Simulation summary

RPBE//rev-vdW-DF2 predicts that the dissociation of adsorbed CH4 into adsorbed CH3 and H on the Al/Ru-terminated RuAl(110) surface has a transition-state level on the energy profile, with the gas-phase reactant as zero of 0.88 eV.

RPBE//rev-vdW-DF2 predicts that the reaction HI* → H* + I* on Ru(0001) precovered with 1.3 PhEt per nm² (1.59 nm² cell, PhEt: ethylbenzene) (remark: any barrier to entering the layer is left out) has a transition-state level on the energy profile, with the gas-phase reactant as zero of 0.21 eV.